Calculated properties

When F on O's site in a stack of monoclinic ZrO2(010) between TiN(001) electrodes with 5.5 more O per nm² (7.3 Å from the electrode's outer plane at interface 1, in the monoclinic ZrO2, at a site bonded to 3 Zr, 9.2×10¹³ per cm²) is calculated with LAK (remark: one site in one model), the charge state at the electrode's Fermi level is 1 e, the number of Bader electrons that the electrode gains from the defect is 0.37 and the Bader charge of the F atom is -0.82 e.
We ran LAK on TiN(001)/m-HfO₂(010)/TiN(001) stack with an interstitial O (in m-HfO₂, 9.4 Å from the electrode surface plane at interface 1, areal density 9.4×10¹³ cm⁻²) (remark: one site in one model; the defect moves or rebonds away from this site) and found that its charge state at the electrode's Fermi level is -2 e, its number of Bader electrons that the electrode gains from the defect is -0.95 and its Bader charge of the O atom is -1.41 e.
We ran LAK on O interstitial in a Mo(110)/monoclinic HfO₂(010)/Mo(110) stack (in m-HfO₂, 9.8 Å from the electrode surface plane at interface 1, areal density 9.4×10¹³ cm⁻²) (remark: one site in one model; the defect moves or rebonds away from this site) and found that its charge state at the electrode's Fermi level is -2 e, its number of Bader electrons that the electrode gains from the defect is -0.55 and its Bader charge of the O atom is -1.35 e.
When the oxygen vacancy in an orthorhombic Hf₀.₅Zr₀.₅O₂ capacitor with TiN(111) electrodes and 5.6 additional oxygen atoms per nm² (in orthorhombic Hf₀.₅Zr₀.₅O₂, 6.3 Å from the outermost electrode plane at interface 1, site coordinated by 2 Hf and 2 Zr, 6.3×10¹³ cm⁻²) is calculated with LAK (remark: one site in one model; the oxide holds a little charge at the Fermi level), the charge state at the electrode's Fermi level is -2 e.
When O vacancy (V_O) in an MIM stack of amorphous Al₂O₃ with Ru(0001) electrodes (in amorphous Al₂O₃, 5.4 Å from the outermost electrode layer at interface 1, site with 3 Al nearest neighbours, areal density 10.5×10¹³ cm⁻²) is calculated with r2SCAN meta-GGA (remark: one site in one model; only metastable here; another charge is nearly as low), the charge state at the electrode's Fermi level is 0.00 e, the number of Bader electrons that the electrode gains from the defect is 0.02 and the shortest distance across the vacancy, Al-Al is 2.73 Å.
We ran r2SCAN meta-GGA on Al on Si's site in a stack of amorphous SiO2 between Ru(0001) electrodes with 1.1 more O per nm² (8.4 Å from the electrode's outer plane at interface 1, in the amorphous SiO2, at a site bonded to 4 O, 10.5×10¹³ per cm²) (remark: one site in one model) and found that its charge state at the electrode's Fermi level is -1 e, its number of Bader electrons that the electrode gains from the defect is -0.55, its Bader charge of the Al atom is 2.60 e and its length of the Al atom's shortest bond, to O is 1.73 Å.
When the N_O defect in an MIM stack of orthorhombic Hf₀.₅Zr₀.₅O₂ between W(001) electrodes (in orthorhombic Hf₀.₅Zr₀.₅O₂, 9.0 Å from the outermost electrode plane at interface 2, site coordinated by 1 Hf and 2 Zr, 7.5×10¹³ cm⁻²) is calculated with LAK (remark: one site in one model), the charge state at the electrode's Fermi level is -1 e, the number of Bader electrons that the electrode gains from the defect is -0.22 and the Bader charge of the N atom is -1.70 e.
When an O vacancy in a stack of amorphous HfO₂ sandwiched between W(110) electrodes, with an excess of 6.2 O per nm² (in amorphous HfO₂, 7.9 Å from the outermost electrode layer at interface 1, site with 3 Hf nearest neighbours, areal density 8.8×10¹³ cm⁻²) is calculated with LAK (remark: one site in one model; only metastable here; another charge is nearly as low), the charge state at the electrode's Fermi level is 0.00 e and the number of Bader electrons that the electrode gains from the defect is -0.02.
When an O vacancy in a stack of amorphous SiO2 between TiN(001) electrodes with 1.7 more O per nm² (8.3 Å from the electrode's outer plane at interface 2, in the amorphous SiO2, at a site bonded to 2 Si, 8.6×10¹³ per cm²) is calculated with HSE06 hybrid DFT (remark: one site in one model), the charge state at the electrode's Fermi level is 0.00 e, the number of Bader electrons that the electrode gains from the defect is 0.00 and the shortest distance across the vacancy, Si-Si is 2.78 Å.
We ran HSE06 hybrid DFT on interstitial-type H defect in an electrode/dielectric/electrode stack of Mo(110) and amorphous Al₂O₃ (interface 2, 9.0 Å from the electrode's outermost plane, within the amorphous Al₂O₃, 8.9×10¹³ per cm²) (remark: one site in one model) and found that its charge state at the electrode's Fermi level is 1 e, its number of Bader electrons that the electrode gains from the defect is 0.35, its length of the H atom's shortest bond, to O is 0.980 Å and its Bader charge of the H atom is 0.63 e.
We ran LAK on La on Hf's site in a stack of amorphous HfO2 between Pt(111) electrodes (8.9 Å from the electrode's outer plane at interface 2, in the amorphous HfO2, at a site bonded to 7 O, 9.9×10¹³ per cm²) (remark: one site in one model; run without spin) and found that its charge state at the electrode's Fermi level is -1 e, its number of Bader electrons that the electrode gains from the defect is -0.42 and its Bader charge of the La atom is 2.25 e.
We ran LAK on N on O's site in a stack of amorphous HfO2 and amorphous SiO2 between TiN(001) electrodes with 1.7 more O per nm² (10.5 Å from the electrode's outer plane at interface 1 (with the amorphous HfO2) and 1.7 Å from the boundary between the oxides, in the amorphous HfO2, at a site bonded to 3 Hf, 8.6×10¹³ per cm²) (remark: one site in one model; the charge is unsure) and found that its charge state at the electrode's Fermi level is -1 e.
We ran HSE06 hybrid DFT on an O vacancy in a stack of amorphous SiO2 between W(110) electrodes with 1.8 more O per nm² (8.0 Å from the electrode's outer plane at interface 2, in the amorphous SiO2, at a site bonded to 2 Si, 8.8×10¹³ per cm²) (remark: one site in one model) and found that its charge state at the electrode's Fermi level is 0.00 e, its number of Bader electrons that the electrode gains from the defect is 0.06 and its shortest distance across the vacancy, Si-Si is 2.46 Å.
We ran HSE06 hybrid DFT on oxygen vacancy defect in an amorphous Ta₂O₅ capacitor with top and bottom TiN(001) electrodes and 5.2 more oxygen atoms per nm² (in amorphous Ta₂O₅, 10.5 Å from the outermost electrode layer at interface 1, site with 2 Ta nearest neighbours, areal density 8.6×10¹³ cm⁻²) (remark: one site in one model) and found that its charge state at the electrode's Fermi level is 2 e, its number of Bader electrons that the electrode gains from the defect is 0.61 and its shortest distance across the vacancy, Ta-Ta is 3.67 Å.
When La_Hf in the Ti₃AlC(001)/m-HfO₂(001)/Ti₃AlC(001) stack (distance to the outermost electrode plane 8.3 Å, interface 2, in HfO₂ (monoclinic), coordination 7 O, sheet density 7.5×10¹³ cm⁻²) is calculated with LAK (remark: one site in one model), the charge state at the electrode's Fermi level is -1 e, the number of Bader electrons that the electrode gains from the defect is -0.21 and the Bader charge of the La atom is 2.17 e.
We ran LAK on oxygen vacancy defect in an amorphous HfO₂ capacitor with top and bottom TaN(001) electrodes and 4.8 more oxygen atoms per nm² (in amorphous HfO₂, 6.1 Å from the outermost electrode layer at interface 2, site with 3 Hf nearest neighbours, areal density 8.0×10¹³ cm⁻²) (remark: one site in one model) and found that its charge state at the electrode's Fermi level is 2 e and its number of Bader electrons that the electrode gains from the defect is 1.01.
When a vacancy on an O site in a stack of m-HfO₂(001) with TaC(001) electrodes on both sides (distance to the outermost electrode plane 6.3 Å, interface 2, in HfO₂ (monoclinic), coordination 3 Hf, sheet density 7.5×10¹³ cm⁻²) is calculated with r2SCAN meta-GGA (remark: one site in one model), the charge state at the electrode's Fermi level is 0.00 e, the number of Bader electrons that the electrode gains from the defect is 0.00 and the shortest distance across the vacancy, Hf-Hf is 3.31 Å.
We ran r2SCAN meta-GGA on O vacancy (V_O) in an MIM stack of amorphous HfO₂ with Ru(0001) electrodes (in amorphous HfO₂, 5.2 Å from the outermost electrode layer at interface 2, site with 3 Hf nearest neighbours, areal density 10.5×10¹³ cm⁻²) (remark: one site in one model) and found that its charge state at the electrode's Fermi level is 2 e, its number of Bader electrons that the electrode gains from the defect is 0.77 and its shortest distance across the vacancy, Hf-Hf is 3.41 Å.
We ran r2SCAN meta-GGA on interstitial-type H defect in an electrode/dielectric/electrode stack of W(110) and amorphous Al₂O₃ (interface 1, 8.7 Å from the electrode's outermost plane, within the amorphous Al₂O₃, 8.8×10¹³ per cm²) (remark: one site in one model) and found that its charge state at the electrode's Fermi level is -1 e and its length of the H atom's shortest bond, to Al is 1.65 Å.